First-principles data

## the gas-phase silylation TaF5 + SiH2Cl2 → Ta(SiHCl2)F4 + HF
PBE0-D3(BJ)//ωB97X-D3(BJ) results
remark: not checked against measurements
reaction enthalpy ΔH_r (298 K): 164.9 kJ mol⁻¹

## gas-phase formation of Rh(SiH3)(PF3)2 and HCl from RhCl(PF3)2 and SiH4 by silylation
ωB97M-V//ωB97X-D3(BJ) results
remark: not checked against measurements
reaction enthalpy ΔH_r (298 K): 39.5 kJ mol⁻¹
molar Gibbs energy change on reaction at 100 °C and a pressure of 1 bar: 37.2 kJ mol⁻¹
molar Gibbs energy change on reaction at 200 °C and a pressure of 1 bar: 36.1 kJ mol⁻¹
molar Gibbs energy change on reaction at 300 °C and a pressure of 1 bar: 34.9 kJ mol⁻¹
molar Gibbs energy change on reaction at 400 °C and a pressure of 1 bar: 33.5 kJ mol⁻¹

## gas-phase reaction Ga(CH3)3 + HI → Ga(CH3)2I + CH4
ωB97M-V//ωB97X-D3(BJ) results
reaction enthalpy ΔH_r (298 K): -157.1 kJ mol⁻¹
molar Gibbs energy change on reaction at 100 °C and a pressure of 1 bar: -154.2 kJ mol⁻¹
molar Gibbs energy change on reaction at 200 °C and a pressure of 1 bar: -153.5 kJ mol⁻¹
molar Gibbs energy change on reaction at 300 °C and a pressure of 1 bar: -152.5 kJ mol⁻¹
molar Gibbs energy change on reaction at 400 °C and a pressure of 1 bar: -151.5 kJ mol⁻¹

## gas-phase reaction cymene → cyclo[C(C(CH2)(CH3))CHCHC(CH3)CHCH] + H2, cymene: p-cymene
rev-vdW-DF2//PBE0-D3(BJ) results
remark: not checked against measurements
heat of reaction, ΔH, at 298 K: 101.7 kJ mol⁻¹

## gas-phase reaction Al(N(CH3)2)F2 → AlHF2 + CH3NCH2
PBE0-D3(BJ) results
remark: not checked against measurements
heat of reaction, ΔH, at 298 K: 185.5 kJ mol⁻¹
Δ_rS(298 K, 1 bar): 167 J/(mol K)

## the gas-phase oxidative addition RhCl(PF3)2 + H2O → RhH(OH)Cl(PF3)2
CCSD(T)//ωB97X-D3(BJ) results
remark: the same calculation in ωB97M-V missed its lab check on transition metals' reaction enthalpies; a species has a lower, rearranged form
reaction enthalpy ΔH_r (298 K): 20.7 kJ mol⁻¹

## the gas-phase protolysis WO2Cl2 + HI → WO2ClI + HCl
CCSD(T)//ωB97X-D3(BJ) results
remark: the same calculation in ωB97M-V missed its lab check on transition metals' reaction enthalpies
reaction enthalpy ΔH_r (298 K): -0.8 kJ mol⁻¹

## gas-phase reaction Mo(OEt)5 → Mo(OH)(OEt)4 + C2H4
PBE0-D3(BJ) results
remark: not checked against measurements
ΔrH(298 K): 73.3 kJ mol⁻¹
entropy change of the reaction at 298 K and 1 bar: 160 J/(mol K)

## gas-phase reaction CH3C(CH2)NCCH2 → CH2CCH2 + CH2CNH
r2SCAN-D4//PBE0-D3(BJ) results
remark: not checked against measurements
heat of reaction, ΔH, at 298 K: 138.3 kJ mol⁻¹

## the gas-phase reaction Al(CH3CH(CH2)CH3)I2 → Al(CH3CHCH2)I2 + CH3
CCSD(T)//PBE0-D3(BJ) results
remark: not checked against measurements
heat of reaction, ΔH, at 298 K: 327.6 kJ mol⁻¹

## the gas-phase reaction AlMe2(NiPr2) → AlMe2(NHiPr) + propene
PBE0-D3(BJ) results
remark: not checked against measurements
ΔrH(298 K): 66.4 kJ mol⁻¹
entropy change of the reaction at 298 K and 1 bar: 196 J/(mol K)

## the gas-phase ligand exchange TiI4 + TiCl4 → TiClI3 + TiCl3I
CCSD(T)//ωB97X-D3(BJ) results
remark: not checked against measurements
reaction enthalpy ΔH_r (298 K): 2.4 kJ mol⁻¹

## gas-phase reaction BMe2(iBu) → BHMe2 + Me2C=CH2
ωB97M-V//PBE0-D3(BJ) results
remark: not checked against measurements
ΔrH(298 K): 118.5 kJ mol⁻¹
reaction free energy at 298 K and 1 bar: 68 kJ mol⁻¹
reaction free energy at 500 K and 1 bar: 32 kJ mol⁻¹
reaction free energy at 700 K and 1 bar: -3 kJ mol⁻¹

## gas-phase reaction CH3C(O)OH + SiH(NH2)3 → H2 + Si(NH2)3(OC(O)(CH3)), second reactant: a molecular model of a hydride on nitride; surface modeled: silicon nitride
ωB97M-V//ωB97X-D3(BJ) results
remark: not checked against measurements
reaction enthalpy ΔH_r (298 K): -110.4 kJ mol⁻¹
molar Gibbs energy change on reaction at 100 °C and a pressure of 1 bar: -88.1 kJ mol⁻¹
molar Gibbs energy change on reaction at 200 °C and a pressure of 1 bar: -82.0 kJ mol⁻¹
molar Gibbs energy change on reaction at 300 °C and a pressure of 1 bar: -76.3 kJ mol⁻¹
molar Gibbs energy change on reaction at 400 °C and a pressure of 1 bar: -70.7 kJ mol⁻¹

## gas-phase reaction ZrCl3(OtBu) → ZrCl3(OH) + Me2C=CH2
r2SCAN-D4//PBE0-D3(BJ) results
remark: not checked against measurements
ΔrH(298 K): 87.4 kJ mol⁻¹

## the gas-phase silylation Pt(acac)2 + Si2H6 → Pt(SiH3)(acac) + SiH3OC(CH3)(CHC(CH3)(O)), acac: acetylacetonate
ωB97M-V//ωB97X-D3(BJ) results
remark: not checked against measurements; a species has a lower, rearranged form
reaction enthalpy ΔH_r (298 K): 49.1 kJ mol⁻¹
molar Gibbs energy change on reaction at 100 °C and a pressure of 1 bar: 26.2 kJ mol⁻¹
molar Gibbs energy change on reaction at 200 °C and a pressure of 1 bar: 20.2 kJ mol⁻¹
molar Gibbs energy change on reaction at 300 °C and a pressure of 1 bar: 14.1 kJ mol⁻¹
molar Gibbs energy change on reaction at 400 °C and a pressure of 1 bar: 8.0 kJ mol⁻¹